compound & theory & spacing [Å] \\
\hline
Cu(001) deposited on HfSiO4(101) (zircon structure) & r²SCAN+rVV10 & 2.17 \\
Cu3Au(111) deposited on Ga2O3(100) (β-gallia structure) & r²SCAN+rVV10 & 2.46 \\